DFT results

According to r²SCAN, KLaNb₄O₁₂ (Pmn2₁) has a volumetric mass density of 5.14 g/cm3, a formation energy ΔEcp relative to the most competing phases of -1 meV atom⁻¹ and a cohesive energy of 6.64 eV/atom.
According to r2SCAN+U, CsCu₃Co₄Ge₂O₁₂ (P321) has a volume per atom of 12.2 Å3/atom.
At the r²SCAN level, Mn3Co2Te (Cmcm) shows a volume per atom of 15.1 Å3/atom.
According to r²SCAN, the (10-1) surface of Ca4In7RhO16 (Pm) has a specific surface energy of 1.50 J/m^2.
According to r²SCAN, ScZr2N3 (Immm) has a formation energy per atom of -2.05 eV/atom.
According to r²SCAN, the (110) surface plane of KPtO₃ (Pn3̄) has a specific surface energy of 0.99 J/m^2.
According to r²SCAN, BaZnSi (P63/mmc) has a bulk modulus B of 48 GPa.
At the RPBE level, DyFeSi (P4/nmm) (compare: mixture) (remark: 4f levels left out) shows a V_RPBE of 18.09 Å3/atom and a RPBE enthalpy of formation ΔHf at 0 K of -0.593 eV/atom.
According to r²SCAN, the (001) surface of NiTi2S4 (C2/m) has a specific surface energy of 0.53 J/m^2.
According to r2SCAN+rVV10, YAgHfTe₄ (P2/m) has a rigidity modulus of 18 GPa and a Young's modulus of elasticity of 45 GPa.
At the r2SCAN+rVV10 level, BeAlO₂(OH) (R3m) shows a formation energy per atom of -2.68 eV/atom.
According to r²SCAN, the (121) surface of UTaN3 (Pnma) has a specific surface energy of 1.54 J/m^2.
According to r²SCAN, LaMg₂TaO₆ (P4₂/n) has an ε_inf of 4.10, a lowest optical phonon frequency at Γ of 57 1/cm and a highest Γ-point phonon frequency including LO–TO splitting of 761 1/cm.
According to the study of adsorption in BEEF-vdW (on RPBE's structures), the (100) surface plane of Pt₆Al₃Ge₂Si (P2₁) has a standard deviation of the hydrogen adsorption energy over the BEEF-vdW ensemble of 0.09 eV, a BEEF-vdW ensemble spread in ΔE_ads(CO) of 0.10 eV and a standard deviation of E_ads(H) − E_ads(CO) over the BEEF-vdW ensemble of 0.07 eV.
According to r²SCAN, OsAs₂Se (P1) has a rigidity modulus of 92 GPa and a Young's modulus of elasticity of 223 GPa.
At the GGA-PBEsol level, Sr₂Bi₂O₇ (Imma) shows a formation energy per atom of -1.77 eV/atom.
At the HSE level, Hf₂ZrTa₂Fe₂Os₅Ir₃Al₅ (C2) shows a calculated VBM–CBM gap of 1.32 eV.
At the rev-vdW-DF2 level, monoclinic germanium monoarsenide shows a volumetric mass density of 5.17 g/cm3 and a formation energy ΔEcp relative to the most competing phases of -9 meV atom⁻¹. When it is measured, the density is 5.37 g/cm³ (SiAs type, directly measured density).
According to r²SCAN, LaNb₇Cr₁₆ (P4̄3m) has a volume per atom of 15.0 Å3/atom.
According to r²SCAN, Ti₆Fe₇Al₁₆ (Fm3̄m) has a rigidity modulus of 84 GPa and a Young's modulus of elasticity of 205 GPa.
At the r²SCAN level, the neutral nitrogen vacancy (V_N) in Be₉C₃N₂ (Pnnm) (N-rich) shows an E_form of 5.49 eV.
At the r²SCAN level, LaAl₄C₃N (P1̄) shows a formation energy per atom of -0.60 eV/atom.
At the r²SCAN level, titanium(II) fluoride (Pnma) shows a bulk modulus B of 30 GPa.
According to r2SCAN+D4, LaSiC₆ (P6/mmm) has a formation energy per atom of -0.20 eV/atom.